Ta4N5 [I4/m], Sn on Ta's site | RPBE on r2SCAN geometries (remark: not checked against measurements) | Sn impurity formation energy, referenced to bulk Sn and bulk Ta: 5.17 eV
GeSe2 in non-crystalline form, one Kr atom, lowest-energy solute site in one amorphous cell, centred 1.89 Å from the nearest atom of the solute-free host, minimum solute–host separation r(Kr–Se) = 3.53 Å | r2SCAN+rVV10 (remark: not checked against measurements; a learned potential made the glass; counted from a lower form of the glass) | E_sol (vs. free gas, < 0 if bound): -0.17 eV | zero-point vibrational energy (ZPVE) correction to the solution energy: 0.01 eV
TiAlN2 [I4_1/amd], bound I–vacancy pair, with the vacancy on the Ti site,, I next to 6 N and 3 Ti, one Al atom moved from its own site to a site of Ti, including the vacancy's formation, I taken from I2 gas, removed Ti referred to the pure element | PBEsol on rescaled r2SCAN geometries (remark: not checked against measurements) | dissolution energy neglecting zero-point vibrations: 11.73 eV | E_sol incl. r2SCAN ZPE: 11.76 eV
TiSi2 [Cmcm], Nb on Si's site, the lowest of the inequivalent sites | RPBE on r2SCAN geometries (remark: not checked against measurements) | Nb impurity formation energy, referenced to bulk Nb and bulk Si: 0.93 eV
excess Co atom in non-crystalline LaAlO3, charge q = -1, E_F − E_VBM = E_g/2, mean of the per-cell minimum-energy sites | r2SCAN+rVV10 on r2SCAN geometries (remark: not checked against measurements; a learned potential made the glass) | insertion energy relative to bulk Co: 3.98 eV | solution energy with a gas-phase Co atom as reference: -0.91 eV
MoC [P-6m2], interstitial F, most stable configuration, F chemical potential from HF (reactant) and H2 (product) | RPBE on rescaled r2SCAN geometries (remark: not checked against measurements) | dissolution energy neglecting zero-point vibrations: 5.40 eV | E_sol incl. r2SCAN ZPE: 5.36 eV
Ni3Si [Pm-3m], Cl trapped at a vacancy of Si, Cl next to 12 Ni, including the vacancy's formation, Cl taken from HCl with release of H2, removed Si referred to the pure element | DFT (r2SCAN) (remark: not checked against measurements) | dissolution energy neglecting zero-point vibrations: 5.52 eV | E_sol (with ZPE): 5.49 eV
MgSiO3 in non-crystalline form, one H2O molecule, lowest-energy solute site in one amorphous cell, centred 1.61 Å from the nearest atom of the solute-free host, minimum solute–host separation r(H–O) = 1.29 Å | r2SCAN+rVV10 (remark: not checked against measurements; a learned potential made the glass; bonds of the glass change; for the intact gas, which may also react with the glass) | E_sol (vs. free gas, < 0 if bound): -1.58 eV | zero-point vibrational energy (ZPVE) correction to the solution energy: 0.08 eV
Nb4N3 [I4/mmm], Si on the N site, most favorable crystallographically distinct site, rich conditions limited only by the pure elements or spontaneous vacancies, no other intermetallics or compounds included | PBEsol on r2SCAN geometries (remark: not checked against measurements) | dissolution energy of Si from bulk Si (Nb-rich): 2.73 eV | dissolution energy of Si from bulk Si (N-rich): 5.44 eV
amorphous SiOₓ with x = 1.5 (modelled as Si44O66), one He atom, at one cell's lowest site, centred 3.01 Å from the nearest atom of the undisturbed glass, closest contact He to O 3.02 Å | rev-vdW-DF2 on r2SCAN+rVV10 geometries (remark: not checked against measurements; the glass is a bond-switching model) | E_sol (vs. free gas, < 0 if bound): -0.05 eV
ZrSi2 [Cmcm], K on the Si site, lowest-energy inequivalent site | RPBE on r2SCAN geometries (remark: not checked against measurements) | K impurity formation energy, referenced to bulk K and bulk Si: 4.36 eV
excess Rh atom in non-crystalline ZrO2, charge q = -1, E_F − E_VBM = E_g/2, mean of the per-cell minimum-energy sites | DFT (r2SCAN) (remark: not checked against measurements; a learned potential made the glass) | insertion energy relative to bulk Rh: 3.10 eV | solution energy with a gas-phase Rh atom as reference: -2.31 eV
Ta2C [P-3m1], Ir on Ta's site | optB86b-vdW on r2SCAN geometries (remark: not checked against measurements) | Ir impurity formation energy, referenced to bulk Ir and bulk Ta: 1.77 eV
Au [Fm-3m], interstitial Cl, ground-state site, Cl source gas: Cl2 | PBEsol on rescaled r2SCAN geometries (remark: not checked against measurements; the small cell strains the interstitial, raising its energy) | dissolution energy neglecting zero-point vibrations: 3.34 eV | E_sol incl. r2SCAN ZPE: 3.37 eV
an extra Ir atom in amorphous La2Si2O7, charge 0, mean over cells' lowest sites | PBEsol on r2SCAN geometries (remark: not checked against measurements; a learned potential made the glass) | insertion energy relative to bulk Ir: 3.48 eV | solution energy with a gas-phase Ir atom as reference: -4.89 eV
WN [Pm-3m], interstitial Fe | RPBE on r2SCAN geometries (remark: not checked against measurements) | heat of solution of Fe from bulk iron: 0.77 eV
Mo3Si [Pm-3n], Al on the Mo site | RPBE on r2SCAN geometries (remark: not checked against measurements) | Al impurity formation energy, referenced to bulk Al and bulk Mo: 0.90 eV
TaB2 [P6/mmm], Bi on B's site | PBEsol on r2SCAN geometries (remark: not checked against measurements) | Bi impurity formation energy, referenced to bulk Bi and bulk B: 13.11 eV
LaAlO3 in non-crystalline form, one Ne atom, lowest-energy solute site in one amorphous cell, centred 2.56 Å from the nearest atom of the solute-free host, minimum solute–host separation r(Ne–O) = 2.64 Å | r2SCAN on r2SCAN+rVV10 geometries (remark: not checked against measurements; a learned potential made the glass) | E_sol (vs. free gas, < 0 if bound): 0.40 eV
Pd2Si [P-62m], interstitial Co | PBEsol on r2SCAN geometries (remark: not checked against measurements) | heat of solution of Co from bulk cobalt: 1.25 eV
excess Hf atom in non-crystalline Ta40W35Si25, largest-void insertion with ionic relaxation, mean of the per-site values | PBEsol on r2SCAN geometries (remark: not checked against measurements; a learned potential made the glass) | insertion energy relative to bulk Hf: 1.54 eV
Mo2C [Pbcn], bound S–vacancy pair, with the vacancy on the C site,, S coordinated by 6 Mo, vacancy formation energy included, S referenced to S2 gas and removed C to elemental C | RPBE on rescaled r2SCAN geometries (remark: not checked against measurements) | dissolution energy neglecting zero-point vibrations: 1.62 eV | E_sol incl. r2SCAN ZPE: 1.67 eV
TaN [P-6m2], Cd on Ta's site, rich limits set by the pure elements or spontaneous vacancies, ignoring other compounds | RPBE on r2SCAN geometries (remark: not checked against measurements; a structure wasn't relaxed in its final electronic state) | dissolution energy of Cd from bulk Cd (Ta-rich): 5.23 eV | dissolution energy of Cd from bulk Cd (N-rich): 3.34 eV
interstitial Ru solute atom in hydrogenated amorphous silicon carbonitride SiCN:H (21% H), charge q = +3, E_F − E_VBM = E_g/2, mean of the per-cell minimum-energy sites | DFT (r2SCAN) (remark: not checked against measurements; the glass is a bond-switching model; charge or spin leaves the guest in some cells; the guest binds to a flaw of the glass in some cells; the glass settled further in some cells) | insertion energy relative to bulk Ru: 5.74 eV | solution energy with a gas-phase Ru atom as reference: -0.54 eV
Ti2AlC [P63/mmc], Y on Ti's site | PBEsol on r2SCAN geometries (remark: not checked against measurements) | Y impurity formation energy, referenced to bulk Y and bulk Ti: 1.91 eV
MoN [Pnma], In on the Mo site | RPBE on r2SCAN geometries (remark: not checked against measurements; the perfect host can distort, which makes this less sure) | In impurity formation energy, referenced to bulk In and bulk Mo: 3.34 eV
NiSi [Pnma], interstitial Sb | DFT (r2SCAN) (remark: not checked against measurements; it pushes an atom of Si off its site) | heat of solution of Sb from bulk antimony: 4.81 eV
Y2Si2O7 in non-crystalline form, one Ne atom, lowest-energy solute site in one amorphous cell, centred 2.57 Å from the nearest atom of the solute-free host, minimum solute–host separation r(Ne–O) = 2.63 Å | r2SCAN on r2SCAN+rVV10 geometries (remark: not checked against measurements; a learned potential made the glass) | E_sol (vs. free gas, < 0 if bound): 0.06 eV
RhSi [Pnma], Ru on the Rh site, chemical potentials bounded by the elemental phases or spontaneous vacancy formation, competing compounds not considered | DFT (r2SCAN) (remark: not checked against measurements) | dissolution energy of Ru from bulk Ru (Rh-rich): 0.51 eV | dissolution energy of Ru from bulk Ru (Si-rich): -1.18 eV
Ga interstitial defect in hydrogenated amorphous silicon nitride with excess Si (SiN:H, 13 at.% H), charge q = +1, E_F − E_VBM = E_g/2, mean of the per-cell minimum-energy sites | PBEsol on r2SCAN geometries (remark: not checked against measurements; the glass is a bond-switching model) | insertion energy relative to bulk Ga: 1.22 eV | solution energy with a gas-phase Ga atom as reference: -1.84 eV
RuO2 [P4_2/mnm], bound N–vacancy pair, with the vacancy on the Ru site,, N-O coordination number 1, one O leaves its site to form the antisite O_Ru, incl. vacancy formation, μ_N from N2(g), μ_Ru from the pure element | RPBE on rescaled r2SCAN geometries (remark: not checked against measurements; run without spin, though r2SCAN would give the crystal moments) | dissolution energy neglecting zero-point vibrations: 3.90 eV | E_sol incl. r2SCAN ZPE: 3.97 eV
an extra K atom in amorphous Ru46W28N26, relaxed from the largest voids, mean over sites | RPBE on r2SCAN geometries (remark: not checked against measurements; a learned potential made the glass) | insertion energy relative to bulk K: 1.61 eV